We ran r2SCAN+rVV10 on a slab model of the orthorhombic Pca21 HfO2 (100) surface (free-standing, 6 cation layers) (polar axis ∥ c, double-sided H2O adsorption at 2 per 25 Å² per face) (remark: not checked against measurements) and found that its separation of cation layers 1 and 2 (layer 1 outermost, mean of the two faces) is 2.634 Å, its separation of cation layers 2 and 3 (layer 1 outermost, mean of the two faces) is 2.616 Å and its separation of cation layers 3 and 4 (layer 1 outermost, mean of the two faces) is 2.615 Å.

We ran r2SCAN+rVV10 on a free-standing (011) film of 8 cation layers cut from monoclinic (P21/c) ZrO2 (at +3% biaxial strain, bare) (remark: not checked against measurements) and found that its separation of cation layers 1 and 2 (layer 1 outermost, mean of the two faces) is 1.157 Å, its separation of cation layers 2 and 3 (layer 1 outermost, mean of the two faces) is 2.300 Å, its separation of cation layers 3 and 4 (layer 1 outermost, mean of the two faces) is 1.412 Å and its separation of cation layers 4 and 5 (layer 1 outermost, mean of the two faces) is 2.183 Å.

We ran r2SCAN+rVV10 on an isolated slab with 6 metal-atom layers built from bulk P42/nmc Hf0.5Zr0.5O2 in the (001) orientation (indexed on a 3.6 × 3.6 × 5.2 Å cell, Hf and Zr in alternate planes, in-plane lattice relaxed, with areas as cut, bare) (remark: not checked against measurements; the film left that phase as it relaxed, and what it became depends on the search) and found that its separation of cation layers 1 and 2 (layer 1 outermost, mean of the two faces) is 2.456 Å, its separation of cation layers 2 and 3 (layer 1 outermost, mean of the two faces) is 2.740 Å and its separation of cation layers 3 and 4 (layer 1 outermost, mean of the two faces) is 2.446 Å.

We ran r2SCAN+rVV10 on a free-standing (110) film of 4 cation layers cut from rutile (P42/mnm) TiO2 (2×1 cell, with 1 NH3 taken up on each face per 38 Å² cell) (remark: not checked against measurements) and found that its separation of cation layers 1 and 2 (layer 1 outermost, mean of the two faces) is 3.252 Å and its separation of cation layers 2 and 3 (layer 1 outermost, mean of the two faces) is 3.334 Å.

When the 10-cation-layer free-standing (110) slab of NaCl-type MgO (Fm-3m) (2×2 cell, with 1 × (O replaced by 2 Cl) on each face per 50 Å² cell) is calculated with r2SCAN+rVV10 (remark: not checked against measurements), the separation of cation layers 1 and 2 (layer 1 outermost, mean of the two faces) is 1.752 Å, the separation of cation layers 2 and 3 (layer 1 outermost, mean of the two faces) is 1.468 Å, the separation of cation layers 3 and 4 (layer 1 outermost, mean of the two faces) is 1.494 Å, the separation of cation layers 4 and 5 (layer 1 outermost, mean of the two faces) is 1.475 Å and the separation of cation layers 5 and 6 (layer 1 outermost, mean of the two faces) is 1.485 Å.

We ran r2SCAN+rVV10 on a free-standing (0001) film of 8 cation layers cut from α (corundum, R-3c) Al2O3 (indexed on a 4.8 × 4.8 × 13.0 Å cell, with 1 HCl taken up on each face per 20 Å² cell) (remark: not checked against measurements) and found that its separation of cation layers 1 and 2 (layer 1 outermost, mean of the two faces) is 1.996 Å, its separation of cation layers 2 and 3 (layer 1 outermost, mean of the two faces) is 2.212 Å, its separation of cation layers 3 and 4 (layer 1 outermost, mean of the two faces) is 2.159 Å and its separation of cation layers 4 and 5 (layer 1 outermost, mean of the two faces) is 2.157 Å.